{"compound": "trigonal B8 Bi1 Hf5 Tl1", "space_group": "P3m1", "method": "DFT-PBEsol", "ρ [g/cm³]": 12.03, "decomposition energy (negative if stable) [meV per atom]": 48, "electronic density of states at the Fermi level N(E_F) [per eV per atom]": 0.11}
{"compound": "TlBi4Sb3I22", "space_group": "P-1", "method": "DFT-r2SCAN", "ρ [g/cm³]": 5.02, "decomposition energy (negative if stable) [meV per atom]": 23, "cohesion energy [eV per atom]": 2.01}